{"formula": "Bi₂Sb₄Se₃Te₆", "sg": "Cm", "case": "atomically thin sheet, 2 layers", "xc": "PBEsol+D3(BJ)", "remark": "doubtful", "E_vac − E_VBM [eV]": 4.9}
{"formula": "RbO₄Br(100) slab", "sg": "Pnma", "case": "14.1 Å film", "xc": "PBEsol+D3(BJ)", "E_vac − E_VBM [eV]": 6.8}
{"formula": "Pb3SeTe2", "sg": "C2/c", "case": "(010) surface, 13.4 Å film", "xc": "GGA-PBEsol", "E_vac − E_VBM [eV]": 4.7}
{"formula": "half-Heusler ZrNiGe(110) slab", "sg": "F4̄3m", "case": "8.2 Å film", "xc": "vdW-DF", "E_vac − E_VBM [eV]": 3.5}
{"formula": "HgP₂ (mercury phosphide)", "sg": "P4₃2₁2", "case": "(001) surface plane, 14.7 Å film", "xc": "HSE", "E_vac − E_VBM [eV]": 5.1}
{"formula": "MgAgP (magnesium silver phosphide)", "sg": "F4̄3m", "case": "(110) surface plane, 8.6 Å film", "xc": "HSE", "E_vac − E_VBM [eV]": 4.4}
{"formula": "ε-InSe", "sg": "P-6m2", "case": "sheet, 2 layers", "xc": "r²SCAN+D3(BJ)", "E_vac − E_VBM [eV]": 5.9}
{"formula": "AgCl (silver chloride)", "case": "thin film exposing the (001) face, about 8 Å thick", "xc": "HSE", "E_vac − E_VBM [eV]": 6.3}
{"formula": "EuC₂ (europium carbide)", "sg": "I4/mmm", "case": "(100) surface plane, 3.8 Å film", "xc": "HSE", "E_vac − E_VBM [eV]": 4.4}
{"formula": "LaAs₂ (lanthanum arsenide)", "sg": "P2₁/c", "case": "(001) surface plane, 5.1 Å film", "xc": "r²SCAN", "E_vac − E_VBM [eV]": 3.4}
{"formula": "Ga₃Al₂NP₄", "case": "thin film exposing the (010) face, about 8 Å thick (on the ordered crystal's own axes), with As for the outermost P", "xc": "HSE", "E_vac − E_VBM [eV]": 5.9}
{"formula": "CdZnSeTe(010) slab", "sg": "Cc", "case": "8.6 Å film", "xc": "HISS", "E_vac − E_VBM [eV]": 6.3}